Calculated properties

Task: estimate the r2SCAN result for a Se self-interstitial (Se_i) in ZnSe (lowest-energy configuration for each charge state) (remark: not checked against measurements).
Answer: V_rel (q = 0) 29.4 Å³, min. slope of formation energy vs. (001) biaxial tensile strain across orientational variants of the defect, charge 0 -156 meV/%, (dE_f/dε_∥)_max over orientations, (001) biaxial strain, tension positive, q = 0 -49 meV/%, strain derivative of the defect formation energy for uniaxial stress along [110] (tensile strain positive), charge state 0, minimum over defect orientations -79 meV/% and highest slope of formation energy vs. tensile strain among defect orientations, uniaxial stress along [110], charge 0 -25 meV/%

Task: estimate the HSE06 ΔSCF on r2SCAN geometries result for the F-vacancy pair (FO–VSn) in alpha-SnO (P4/nmm) (charge -1, atom: O with 3 Sn at 2.10 to 2.12 Å, 2.4 Å from the defect) (remark: such values missed their lab check).
Answer: EB(O 1s) − EB(O 1s, perfect crystal) -0.64 eV

Task: estimate the DLPNO-CCSD(T)/CBS//B3LYP-D4 plus ωB97M-V/SMD solvation result for the aqueous reaction HOCl + H15FOSi10 (SMILES O[Si]1(F)[SiH]2[SiH2][SiH]3[SiH2][SiH]([SiH2]2)[SiH2][SiH]1[SiH2]3) → HCl + H15FO2Si10 (SMILES O[Si]1(F)O[SiH]2[SiH2][SiH]3[SiH2][SiH]([SiH2]2)[SiH2][SiH]1[SiH2]3) (in pure water, 1 M undissociated molecules, continuum solvation only) (remark: checked against only a few measurements).
Answer: Gibbs free energy of reaction at 25 °C -433.6 kJ mol⁻¹

Q: What does binary-encounter-Bethe (BEB) theory on G0W0 levels//ωB97X-D3(BJ) give for gaseous Fe(CO)3(N2) (name: tricarbonyl(dinitrogen)iron) (remark: not checked against measurements)?
A: The total cross section for ionization by electron impact at 8 eV is 0.0464 Å², the total cross section for ionization by electron impact at 10 eV is 0.552 Å², the total cross section for ionization by electron impact at 12 eV is 1.11 Å², the total cross section for ionization by electron impact at 15 eV is 1.87 Å², the total cross section for ionization by electron impact at 20 eV is 4.44 Å² and the total cross section for ionization by electron impact at 30 eV is 9.30 Å².

Q: What does PBEsol on r2SCAN geometries give for a K substitutional on Al (KAl) in AlRh (Pm-3m) (chemical potentials bounded by the elemental phases or spontaneous vacancy formation, competing compounds not considered) (remark: not checked against measurements)?
A: The solution energy of K under Rh-rich conditions, relative to bulk K is 3.26 eV and the solution energy of K under Al-rich conditions, relative to bulk K is 5.20 eV.

Q: What does HSE06 ΔSCF on r2SCAN+rVV10 geometries give for an N atom (in C4H13N2OZr; bonded to 2 C and Zr, and to Hf of the surface; one of 2 alike) of the adsorbed product of the step O-Zr(NMe2)3* + H2O → O-Zr(NMe2)2(OH)* + HNMe2 (earlier: Zr(NMe2)4 binds at O-H and loses NMe2 as HNMe2) on hydroxylated (-111) face of monoclinic-phase HfO2 bearing 2.3 terminal and 2.3 bridging OH groups per square nanometer (surface coverage 0.76 nm⁻²) (remark: its lab check passed, but had no case like this; the product may have lower forms)?
A: The EB(N 1s) (adsorbate-free surface E_vac = 0, calibrated to one experimental line) is 403.20 eV.

Task: estimate the HSE06 result for a Fe substitutional on Ta (FeTa) in LiNbO3-type TaLiO3 (each chemical potential set to the energy per atom of the pure element) (remark: an unsure finite-size correction; a hybrid suits this metal reservoir poorly; not checked against measurements).
Answer: E_f(q = +5, EF = E_VBM) 4.10 eV

Task: estimate the HSE06-D3(BJ)//r2SCAN+rVV10 result for the etch step (*N)2(*NH)SiF + HF(g) + NH3(g) → (*N)2SiF2 + *NH2 + NH3(g) (HF breaking the Si-N back bond (to *NH), with NH3 as the proton's relay) on amorphous Si3N4 with 4.3 NH2 and 4.3 NH per nm² (at the Si that starts bonded to F at 1.61, N at 1.70, N at 1.78 and N at 1.82 Å, whose 1.70 Å bond breaks, 1.16 nm² cell) (remark: one patch of a glass that a learned potential made; one site of one small amorphous model; the surface is metastable, as it has a lower form).
Answer: calculated Eg of the thin slab before reaction, surface states included 4.55 eV, highest occupied level of the slab relative to the vacuum level before reaction -5.40 eV and vacuum-aligned LUMO level of the starting slab -0.85 eV

Q: What does r2SCAN give for an O atom (bonded to 1 In and 2 Ga; 2.73 Å from the defect) at an O vacancy with one H 3.4 Å away (charge -1; as H on metal; the missing O was bonded to 2 In, 1 Ga and 1 Zn; the metals nearest to the vacant site are In at 1.9 Å, In at 1.9 Å, In at 2.5 Å, Zn at 2.5 Å and Ga at 3.3 Å) in a-InGaZnO (In:Ga:Zn = 3:1:1) (remark: such values missed their lab check; a learned potential made the glass; metals trap two of the electrons, and in HSE06 such forms are almost never as stable as charge +1)?
A: The ¹⁷O quadrupole coupling constant (C_Q) is 5.09 MHz and the quadrupolar asymmetry is 0.64.

Task: estimate the HSE06 result for free-standing hexagonal BN monolayer with one N atom replaced by Ru (remark: depends on the cell's size; a hybrid suits the metal reservoir poorly; a lower bound, as the guest's own compounds aren't counted; not checked against measurements).
Answer: E_form (neutral, B-rich, hcp Ru reservoir) 5.03 eV and E_form (neutral, N-rich, hcp Ru reservoir) 7.70 eV

Q: What does rev-vdW-DF2//r2SCAN+rVV10 give for the reaction H(g) → H(surface) on Ru(10-10) + 2.2 H/nm² (adsorbed on the bare surface) (cell area 0.92 nm²) (remark: r2SCAN+rVV10 missed its lab check; its electronic state is in doubt; r2SCAN+rVV10's magnetism here may be an artefact)?
A: The average reaction energy from zero to this coverage is -2.98 eV.

Q: What does PBEsol ΔSCF on r2SCAN+rVV10 geometries give for an N atom (in NH2; bonded to 2 H, and to 2 Cu of the surface; one of 2 alike) of the adsorbed product of the step N2H4 → NH2* + NH2* (N2H4 dissociates at its N-N bond) on pristine Cu(100) (surface coverage 0.99 nm⁻²) (remark: not checked against measurements; the product may have lower forms)?
A: The N 1s binding energy shift with respect to N bound to 2 H and another N in gaseous N2H4 (adsorbate-free surface's work function added) is -3.59 eV.